{"compound": "Me-amd* + HCOOH* → HMe-amd* + HCOO* on the Ru(0001) surface", "system": "HMe-amd: N,N'-dimethylacetamidine, Me-amd: N,N'-dimethylacetamidinate", "method": "harmonic transition-state theory on RPBE//rev-vdW-DF2", "log10 k_fwd (s⁻¹ per site, unit coverages) at 200 °C": 5.8, "log10 k_fwd (s⁻¹ per site, unit coverages) at 300 °C": 6.7, "log10 k_fwd (s⁻¹ per site, unit coverages) at 400 °C": 7.4, "log10(k_rev/s⁻¹) at 300 °C, per site at unit coverages": 5.2}
{"compound": "clean Si(001)-2x1, one subsurface Sb just under the site", "system": "reaction Si2H6(g) → Si2H5* + H* (dissociative adsorption) at the two atoms of one dimer (bare Si and bare Si), 2.36 nm² surface cell", "method": "transition-state theory on HSE06-D3(BJ)//r²SCAN+rVV10", "remark": "r2SCAN+rVV10 missed its lab check on barriers; its electronic state is in doubt", "base-10 logarithm of the per-site rate (s⁻¹, per free site) of barrier crossing from the gas at 1 Torr and 400 °C": 3.8, "base-10 logarithm of the per-site rate (s⁻¹, per free site) of barrier crossing from the gas at 1 Torr and 600 °C": 3.3, "base-10 logarithm of the per-site rate (s⁻¹, per free site) of barrier crossing from the gas at 1 Torr and 800 °C": 3.0, "base-10 logarithm of the per-site rate (s⁻¹, per free site) of barrier crossing from the gas at 1 Torr and 1000 °C": 2.9, "log10[k(400 °C)/s⁻¹], starting from the adsorbed state": 9.1, "log10[k(600 °C)/s⁻¹], starting from the adsorbed state": 9.8}
{"compound": "reaction H2* → 2 H* on Si-terminated ZrSi2(021) (axes c < a < b)", "method": "harmonic transition-state theory on r²SCAN+rVV10//rev-vdW-DF2", "remark": "the same calculation in rev-vdW-DF2 missed its lab check on barriers", "log10(kf/s⁻¹) at 200 °C": 10.7, "log10(kf/s⁻¹) at 300 °C": 11.1, "log10(kf/s⁻¹) at 400 °C": 11.3, "log10(k_rev/s⁻¹) at 300 °C, per site at unit coverages": 1.0, "log10 of the reaction probability per incident gas molecule at 300 °C": -2.7}
{"compound": "gas-phase ion-pair dissociation e⁻ + InH(NH3) → In(NH3)⁺ + H⁻ + e⁻", "method": "PBE0-D3(BJ)//ωB97X-D3(BJ)", "remark": "not checked against measurements", "thermochemical onset at 0 K [eV]": 6.83}
{"compound": "gas-phase reaction BiH2(NMe2) → BiH + HNMe2", "method": "PBE0-D3(BJ)", "imaginary frequency of the transition state (absolute value) [1/cm]": 1395, "length of the Bi-H bond being cleaved at the first-order saddle point [Å]": 1.862, "length of the Bi-N bond being cleaved at the first-order saddle point [Å]": 2.288, "RTS(N-H) for bond formation [Å]": 1.562}
{"compound": "α-quartz SiO2", "space_group": "P3_221, no. 154", "system": "Ga_Si-H_i, spin magnetic moments of 1 and 0 μB in charge states +1 and 0, respectively", "method": "HSE06", "remark": "such energies were too low in their lab check", "classical (Franck-Condon) emission energy for radiative electron capture at charge +1 [eV]": 6.19, "vertical photoionisation energy for hole release from charge state +1 [eV]": 1.63}
{"compound": "amorphous HfO2 with 6.7 OH per nm²", "system": "dichlorobis(cyclopentadienyl)hafnium adsorbed on a full inhibitor layer of acetylacetone (enol) (bound by Hacac + OH* → C5H7O2* + H2O; 3.3 per nm²), less one molecule per cell,, 1.19 nm² cell", "method": "r²SCAN+rVV10", "remark": "not checked against measurements; one patch of a glass that a learned potential made", "adsorption energy for molecular (undissociated) adsorption, negative if favorable [eV]": -0.68}
{"compound": "gaseous SnCl2(OtBu)", "system": "name: (tert-butoxo)dichlorotin", "method": "ωB97X-D3(BJ)", "Hirshfeld-integrated spin density ρs on the tert-butoxide group": 0.17}